Calculated properties

r2SCAN+U predicts that the calcium chromium oxide CaCr2O4 in Pnma has a shear modulus of 115 GPa and a Young's modulus of 288 GPa.

r2SCAN gives a (114)-oriented surface of LiMg6Ni intermetallic in I4/mmm (spin polarisation off) a surface energy of 0.8 J/m².

r2SCAN+rVV10 predicts that CdSnBi2 in I-42d has an energy of the cheapest swap of two unlike atoms of 0.34 eV.

r2SCAN gives a neutral Al vacancy in VFeOsAl intermetallic in F-43m a change of the net moment by a vacancy of 3.11 μB.

Experiment gives Fe2O3 (R-3c) a cohesive energy of 2404.3 kJ/mol, or 4.9838 eV per atom (298.15 K, atomisation enthalpy at 298 K). Experiment gives Fe2O3 (hematite, R-3c) a density of 5.26 g/cm³ (from specific gravity). r2SCAN predicts that the iron oxide Fe2O3 in Pbca has a density of 5.39 g/cm³, an energy above competing phases of 36 meV/atom and a cohesive energy of 5.22 eV/atom.

HSE06 gives SrCeGd11Cu3O24 in P-1 a density of 7.53 g/cm³ and an energy above competing phases of 80 meV/atom.

r2SCAN+rVV10 predicts that Zn2In2GaAs3Te2 in C2 has a calculated band gap of 0.8 eV.

HSEsol predicts that NiGe2O6 in P42/mnm has a calculated band gap of 1.8 eV.

r2SCAN+rVV10 predicts that a (01-16)-oriented Rb4Sc3Sb3Se8 surface in P-3m1 has an ionization potential of 3.8 eV.

r2SCAN+rVV10 (on a learned potential's structures, which DFT didn't relax again where its forces were small, with any size correction from that potential's own relaxations) gives the thorium titanium oxide ThTi2O6 in C2/m (ion: O, by: vacancy, directions: 1) (remark: here with no correction for the supercell's size) a migration barrier for O by vacancies along the easiest path of 0.33 eV.

r2SCAN gives Hf4ZrC5 in I4/m a net magnetic moment of 0.0 μB per atom.

HSE06 predicts that Cs2PbW3O12 in P4332 has a calculated band gap of 3.8 eV.